ordered Cd0.5Zn0.5GeBi2 [I-4, tetragonal] (-3% biaxial strain in the (001) plane) was studied in r2SCAN, where its lowest optical phonon frequency at Γ (imaginary shown as negative) equals 21.15 cm^-1.
ordered Cd0.4Hg0.6S0.6Se0.4 [Imm2, orthorhombic] (-1.2% biaxial strain in the (001) plane) was studied in r2SCAN, where its lowest optical phonon frequency at Γ (imaginary shown as negative) equals 17.02 cm^-1.
ordered CdSnP1.5Sb0.5 [C2, monoclinic] (+4.5% biaxial strain in the (010) plane, other dimensions held) was studied in PBEsol, where its lowest optical phonon frequency at Γ (imaginary shown as negative) equals 52.70 cm^-1.
Within PBEsol, EuCoGe3 [I4mm, tetragonal] is found to have a lowest optical phonon frequency at Γ (imaginary shown as negative) of 99.04 cm^-1.